- CuAu-ordered Ga$_{2}$SbAs (112) surface (P$\bar{4}$m2): r²SCAN+rVV10 valence band maximum below the vacuum level 4.86 eV
- MgTe (Fm-3m), (100) surface: r²SCAN+rVV10 valence band maximum below the vacuum level 5.17 eV
- Cu2IrMoRe2S8 (I-42m), (100) surface: r2SCAN meta-GGA valence band maximum below the vacuum level 4.65 eV
- Na2 Ni1 O4 Si1 (111) surface (P2/m): r2SCAN meta-GGA valence band maximum below the vacuum level 3.63 eV
- Cl2 Mn2 Te1 (001) surface (I$\bar{4}$m2): r²SCAN+rVV10 valence band maximum below the vacuum level 5.89 eV
- Cs4 Sn1 Te4 (100) surface (P$\bar{4}$3m): r²SCAN+rVV10 valence band maximum below the vacuum level 3.95 eV
- Mg3MoN4 (P-1), (10-1) surface: DFT (PBEsol) valence band maximum below the vacuum level 4.64 eV
- CuZnGaSe2S (C222), (101) surface: r2SCAN meta-GGA valence band maximum below the vacuum level 5.37 eV
- aluminum oxide chloride (001) surface (Pmmn): r2SCAN meta-GGA valence band maximum below the vacuum level 8.24 eV
- NdMnAsTe (Pmmn), (001) surface: r²SCAN+rVV10 (remark: 4f levels left out) valence band maximum below the vacuum level 5.48 eV
- As9 F1 (0001) surface (P$\bar{3}$): r²SCAN+rVV10 valence band maximum below the vacuum level 5.71 eV
- Ba2 Ir1 Mg1 O6 (10$\bar{1}$0) surface (P6$_{3}$mc): r2SCAN meta-GGA valence band maximum below the vacuum level 3.95 eV
- arsenic(III) selenide (100) surface (Pnma): r²SCAN+D4 valence band maximum below the vacuum level 5.28 eV
- molybdenum sulfide selenide (0001) surface (P$\bar{3}$m1): r²SCAN+rVV10 valence band maximum below the vacuum level 4.86 eV
- Cl8 Na2 Ni3 (20$\bar{2}$5) surface (R$\bar{3}$m): r²SCAN+U valence band maximum below the vacuum level 6.21 eV
- O4 Pd1 Ti1 (010) surface (Pmn2$_{1}$): r2SCAN meta-GGA valence band maximum below the vacuum level 7.51 eV